- amorphous phase of In-Ga-Zn-O with 3:2:1 cation stoichiometry, O atom (bonded to 4 In at 2.14 to 2.44 Å), defect-free, quenched sample 4: r2SCAN (remark: such values missed their lab check; a learned potential made the glass) quadrupole coupling C_Q of ¹⁷O 3.33 MHz, field-gradient asymmetry η 0.71
- amorphous Ga-Zn oxide (Ga:Zn = 5:1), O atom (bonded to 3 Ga; 2.46 Å from the defect) at an O vacancy (charge 0; the missing O was bonded to 1 Ga and 2 Zn; nearest metals Ga at 1.5 Å, Zn at 1.6 Å, Zn at 2.5 Å, Ga at 3.2 Å and Ga at 3.5 Å): r2SCAN (remark: such values missed their lab check; a learned potential made the glass) quadrupole coupling C_Q of ¹⁷O 5.77 MHz, field-gradient asymmetry η 0.34